Relaxed structures from a DFT study of the aqueous half-reaction [Co(HO2)(H2O2)(O2)(H2O)3] + e⁻ ⇌ [Co(HO2)3(H2O)3]⁻; ligand, in any protonation state: peroxide

They can include metastable forms and fragments. Learned potentials proposed many of the starting structures.

A dissolved species with 12 outer waters (1 Co, 33 H and 21 O atoms, singlet), relaxed in B3LYP-D4 in a continuum of water:
55
pbc="F F F"
Co 1.026 -0.154 0.746
O 1.568 -0.079 -2.061
O 1.385 0.737 -0.896
O -1.664 -0.785 1.238
O -0.819 -0.103 0.296
O 1.132 -1.877 0.023
O 2.411 -2.112 -0.591
O 0.601 -0.847 2.535
O 0.959 1.657 1.569
O 2.955 -0.237 1.208
H 0.627 -0.315 -2.308
H -1.827 -1.683 0.832
H 2.333 -1.526 -1.386
H 1.02 -1.722 2.785
H -0.365 -1.018 2.447
H 0.774 2.348 0.885
H 0.199 1.735 2.205
H 3.42 0.546 0.824
H 3.249 -0.997 0.658
O -1.004 -0.716 -2.306
H -1.623 -0.096 -2.769
H -1.074 -0.515 -1.335
O -1.748 -3.313 -2.323
H -0.969 -3.848 -2.538
H -1.447 -2.369 -2.403
O -2.699 0.999 -3.586
H -3.212 1.476 -2.884
H -3.364 0.526 -4.109
O 3.727 1.899 -0.352
H 4.425 1.657 -0.98
H 2.884 1.514 -0.722
O 1.6 -3.221 3.216
H 1.1 -3.742 2.536
H 1.262 -3.518 4.075
O 0.441 3.283 -0.617
H 0.712 2.434 -1.033
H 1.253 3.842 -0.624
O -1.28 2.102 3.027
H -1.737 2.235 2.164
H -1.678 1.299 3.397
O 0.358 -4.232 1.033
H 0.679 -3.386 0.624
H -0.613 -4.13 0.974
O -3.952 2.358 -1.576
H -4.733 1.908 -1.221
H -3.283 2.335 -0.843
O -2.022 2.293 0.341
H -1.314 2.895 0.034
H -1.584 1.4 0.28
O -2.202 -3.264 0.34
H -2.085 -3.343 -0.645
H -3.121 -3.514 0.519
O 2.915 4.535 -0.552
H 3.078 5.002 0.282
H 3.328 3.646 -0.434
